Simulation summary

[r2SCAN on HSE06 geometries] o-hafnia (space group Pca2₁), interstitial hydrogen atom paired with a scandium-for-hafnium substitution, charge -1, spin 1/2, about C1 symmetry, nucleus: O with 1 H at 1.03 Å, 1 Sc at 2.14 Å and 2 Hf at 2.18 to 2.30 Å, 1.03 Å from the atom with the most spin (remark: this charge is never the stable one; the electron may be partly the host's own; in a test radical the isotropic part was over 25% off the all-electron value): isotropic hyperfine parameter a for ¹⁷O = -98.8 MHz, A_dip(¹⁷O) (A∥ = A_iso + 2A_dip) = -15.4 MHz